With DFT-r2SCAN, we obtain for CaLa2H8 in P-3m1 a volume of 12 Å³/atom.
With the learned potential PET-MAD (on structures that it relaxed and DFT didn't), we obtain for spinel ZnCo2O4 (ion: Zn, by: vacancy) a migration barrier for Zn by vacancies, by a learned potential of 0.64 eV and a migration barrier for Zn by vacancies in all three directions, by a learned potential of 0.64 eV.